Simulation summary

Within DFT-r2SCAN, an O atom (bonded to 2 In and 1 Ga; 3.11 Å from the defect) at an O vacancy (charge +2; the missing O was bonded to 2 In and 1 Zn; nearest metals Zn at 2.0 Å, In at 2.0 Å, In at 2.6 Å, Ga at 3.1 Å and Ga at 3.2 Å) in non-crystalline InGaZnO₄ formed by cooling at 270 kelvin per picosecond (remark: not checked against measurements; a learned potential made the glass; without the cell's charged background, about 0.2 eV higher per unit of positive charge; with the core hole its sign may differ) is found to have an initial-state O 1s binding energy relative to the average for oxygen in the defect-free film of -0.01 eV and an O 1s BE shift (initial state only, same atom, defective minus pristine) of 0.17 eV.